{"compound": "LaMnOTe2", "space_group": "C2/m", "method": "GGA-PBEsol", "DOS near EF (about ±0.2 eV) [states/eV per atom]": 0.308, "spin polarization around the Fermi energy [%]": 30.54, "highest spin magnetic moment among all atomic sites [Bohr magnetons]": 3.998}
{"compound": "rubidium calcium hydride", "space_group": "Pm-3m", "system": "+2.4% biaxial strain parallel to (001)", "method": "evGW@r2SCAN", "calculated VBM–CBM gap [eV]": 7.27}